DFT (r2SCAN) predicts that cubic ZrNbMoIr (#216) has an absorption cross section per particle volume (C_abs/V) for a small sphere immersed in water, 400 to 700 nm of 7.3 μm²/μm³ and an absorption cross section per particle volume (C_abs/V) for a small sphere immersed in water, 700 to 1350 nm of 3.0 μm²/μm³. DFT (r2SCAN) gives monoclinic Sr4Pd2Ga3 (#12) an absorption cross section per particle volume (C_abs/V) for a small sphere immersed in water, 400 to 700 nm of 35 μm²/μm³ and an absorption cross section per particle volume (C_abs/V) for a small sphere immersed in water, 700 to 1350 nm of 5.5 μm²/μm³. DFT (r2SCAN) predicts that cubic Ni6Ga2H (#225) has an absorption cross section per particle volume (C_abs/V) for a small sphere immersed in water, 400 to 700 nm of 19 μm²/μm³ and an absorption cross section per particle volume (C_abs/V) for a small sphere immersed in water, 700 to 1350 nm of 2.4 μm²/μm³. DFT (r2SCAN) gives orthorhombic Mg3Ir (#62) an absorption cross section per particle volume (C_abs/V) for a small sphere immersed in water, 400 to 700 nm of 18 μm²/μm³ and an absorption cross section per particle volume (C_abs/V) for a small sphere immersed in water, 700 to 1350 nm of 5.6 μm²/μm³. DFT (r2SCAN) gives tetragonal NdMnGe (#129) an absorption cross section per particle volume (C_abs/V) for a small sphere immersed in water, 400 to 700 nm of 14 μm²/μm³ and an absorption cross section per particle volume (C_abs/V) for a small sphere immersed in water, 700 to 1350 nm of 3.7 μm²/μm³. DFT (r2SCAN) gives monoclinic Pd8Ga2Sn (#12) an absorption cross section per particle volume (C_abs/V) for a small sphere immersed in water, 400 to 700 nm of 21 μm²/μm³ and an absorption cross section per particle volume (C_abs/V) for a small sphere immersed in water, 700 to 1350 nm of 5.3 μm²/μm³. DFT (r2SCAN) predicts that hexagonal ZrCo3Si2 (#191) has an absorption cross section per particle volume (C_abs/V) for a small sphere immersed in water, 400 to 700 nm of 16 μm²/μm³ and an absorption cross section per particle volume (C_abs/V) for a small sphere immersed in water, 700 to 1350 nm of 5.6 μm²/μm³. DFT (r2SCAN) predicts that orthorhombic La2NiAu (#26) has an absorption cross section per particle volume (C_abs/V) for a small sphere immersed in water, 400 to 700 nm of 19 μm²/μm³ and an absorption cross section per particle volume (C_abs/V) for a small sphere immersed in water, 700 to 1350 nm of 4.9 μm²/μm³. DFT (r2SCAN) gives hexagonal La3In3AlGe2 (#189) an absorption cross section per particle volume (C_abs/V) for a small sphere immersed in water, 400 to 700 nm of 12 μm²/μm³ and an absorption cross section per particle volume (C_abs/V) for a small sphere immersed in water, 700 to 1350 nm of 4.2 μm²/μm³. DFT (r2SCAN) gives RhPd3Sb2 (Ibam) an absorption cross section per particle volume (C_abs/V) for a small sphere immersed in water, 400 to 700 nm of 19 μm²/μm³ and an absorption cross section per particle volume (C_abs/V) for a small sphere immersed in water, 700 to 1350 nm of 4.1 μm²/μm³. DFT (r2SCAN) predicts that rhombohedral Y4Ir3Ag (#166) has an absorption cross section per particle volume (C_abs/V) for a small sphere immersed in water, 400 to 700 nm of 23 μm²/μm³ and an absorption cross section per particle volume (C_abs/V) for a small sphere immersed in water, 700 to 1350 nm of 5.2 μm²/μm³. DFT (r2SCAN) gives cubic VW (#221) an absorption cross section per particle volume (C_abs/V) for a small sphere immersed in water, 400 to 700 nm of 11 μm²/μm³ and an absorption cross section per particle volume (C_abs/V) for a small sphere immersed in water, 700 to 1350 nm of 4.9 μm²/μm³. DFT (r2SCAN) gives tetragonal Ti2CuAl (#123) an absorption cross section per particle volume (C_abs/V) for a small sphere immersed in water, 400 to 700 nm of 17 μm²/μm³ and an absorption cross section per particle volume (C_abs/V) for a small sphere immersed in water, 700 to 1350 nm of 7.0 μm²/μm³. DFT (r2SCAN) gives tetragonal GdScGe (#139) an absorption cross section per particle volume (C_abs/V) for a small sphere immersed in water, 400 to 700 nm of 16 μm²/μm³ and an absorption cross section per particle volume (C_abs/V) for a small sphere immersed in water, 700 to 1350 nm of 4.5 μm²/μm³. DFT (r2SCAN) gives orthorhombic CeIn2 (#74) an absorption cross section per particle volume (C_abs/V) for a small sphere immersed in water, 400 to 700 nm of 14 μm²/μm³ and an absorption cross section per particle volume (C_abs/V) for a small sphere immersed in water, 700 to 1350 nm of 4.9 μm²/μm³. DFT (r2SCAN) predicts that rhombohedral Li2AgGe (#166) has an absorption cross section per particle volume (C_abs/V) for a small sphere immersed in water, 400 to 700 nm of 25 μm²/μm³ and an absorption cross section per particle volume (C_abs/V) for a small sphere immersed in water, 700 to 1350 nm of 5.5 μm²/μm³. DFT (r2SCAN) predicts that rhombohedral Ca3Ta3VN8 (#166) has an absorption cross section per particle volume (C_abs/V) for a small sphere immersed in water, 400 to 700 nm of 7.4 μm²/μm³ and an absorption cross section per particle volume (C_abs/V) for a small sphere immersed in water, 700 to 1350 nm of 6.8 μm²/μm³. DFT (r2SCAN) gives trigonal Nb3CrGa2C2 (#156) an absorption cross section per particle volume (C_abs/V) for a small sphere immersed in water, 400 to 700 nm of 11 μm²/μm³ and an absorption cross section per particle volume (C_abs/V) for a small sphere immersed in water, 700 to 1350 nm of 4.9 μm²/μm³. DFT (r2SCAN) predicts that LaRh3Cu2 (P6/mmm) has an absorption cross section per particle volume (C_abs/V) for a small sphere immersed in water, 400 to 700 nm of 16 μm²/μm³ and an absorption cross section per particle volume (C_abs/V) for a small sphere immersed in water, 700 to 1350 nm of 3.4 μm²/μm³. DFT (r2SCAN) predicts that W3Mo3Al2 (R32) has an absorption cross section per particle volume (C_abs/V) for a small sphere immersed in water, 400 to 700 nm of 9.2 μm²/μm³ and an absorption cross section per particle volume (C_abs/V) for a small sphere immersed in water, 700 to 1350 nm of 3.5 μm²/μm³. DFT (r2SCAN) predicts that orthorhombic TmPdGa (#62) has an absorption cross section per particle volume (C_abs/V) for a small sphere immersed in water, 400 to 700 nm of 24 μm²/μm³ and an absorption cross section per particle volume (C_abs/V) for a small sphere immersed in water, 700 to 1350 nm of 5.5 μm²/μm³. DFT (r2SCAN) predicts that orthorhombic Na4P3 (#63) has an absorption cross section per particle volume (C_abs/V) for a small sphere immersed in water, 400 to 700 nm of 5.2 μm²/μm³ and an absorption cross section per particle volume (C_abs/V) for a small sphere immersed in water, 700 to 1350 nm of 11 μm²/μm³. DFT (r2SCAN) gives orthorhombic WCrRhIr (#47) an absorption cross section per particle volume (C_abs/V) for a small sphere immersed in water, 400 to 700 nm of 7.9 μm²/μm³ and an absorption cross section per particle volume (C_abs/V) for a small sphere immersed in water, 700 to 1350 nm of 2.7 μm²/μm³. DFT (r2SCAN) predicts that monoclinic HfNb2Mo8 (#12) has an absorption cross section per particle volume (C_abs/V) for a small sphere immersed in water, 400 to 700 nm of 10 μm²/μm³ and an absorption cross section per particle volume (C_abs/V) for a small sphere immersed in water, 700 to 1350 nm of 3.7 μm²/μm³. DFT (r2SCAN) predicts that orthorhombic SrIrAl2 (#63) has an absorption cross section per particle volume (C_abs/V) for a small sphere immersed in water, 400 to 700 nm of 29 μm²/μm³ and an absorption cross section per particle volume (C_abs/V) for a small sphere immersed in water, 700 to 1350 nm of 6.4 μm²/μm³. DFT (r2SCAN) predicts that orthorhombic HfNbMo14 (#65) has an absorption cross section per particle volume (C_abs/V) for a small sphere immersed in water, 400 to 700 nm of 9.6 μm²/μm³ and an absorption cross section per particle volume (C_abs/V) for a small sphere immersed in water, 700 to 1350 nm of 3.8 μm²/μm³. DFT (r2SCAN) predicts that La4Pd2Ag5 (P2/m) has an absorption cross section per particle volume (C_abs/V) for a small sphere immersed in water, 400 to 700 nm of 25 μm²/μm³ and an absorption cross section per particle volume (C_abs/V) for a small sphere immersed in water, 700 to 1350 nm of 6.4 μm²/μm³. DFT (r2SCAN) gives tetragonal BaScGe (#129) an absorption cross section per particle volume (C_abs/V) for a small sphere immersed in water, 400 to 700 nm of 13 μm²/μm³ and an absorption cross section per particle volume (C_abs/V) for a small sphere immersed in water, 700 to 1350 nm of 5.5 μm²/μm³. DFT (r2SCAN) gives FeCuSb2 (P-3m1) an absorption cross section per particle volume (C_abs/V) for a small sphere immersed in water, 400 to 700 nm of 14 μm²/μm³ and an absorption cross section per particle volume (C_abs/V) for a small sphere immersed in water, 700 to 1350 nm of 3.9 μm²/μm³. DFT (r2SCAN) predicts that orthorhombic NbNiAs2 (#62) has an absorption cross section per particle volume (C_abs/V) for a small sphere immersed in water, 400 to 700 nm of 12 μm²/μm³ and an absorption cross section per particle volume (C_abs/V) for a small sphere immersed in water, 700 to 1350 nm of 4.9 μm²/μm³. DFT (r2SCAN) gives tetragonal Mg4In (#87) an absorption cross section per particle volume (C_abs/V) for a small sphere immersed in water, 400 to 700 nm of 5.3 μm²/μm³ and an absorption cross section per particle volume (C_abs/V) for a small sphere immersed in water, 700 to 1350 nm of 1.5 μm²/μm³. DFT (r2SCAN) predicts that monoclinic Y3Cu2Al4 (#12) has an absorption cross section per particle volume (C_abs/V) for a small sphere immersed in water, 400 to 700 nm of 20 μm²/μm³ and an absorption cross section per particle volume (C_abs/V) for a small sphere immersed in water, 700 to 1350 nm of 5.6 μm²/μm³.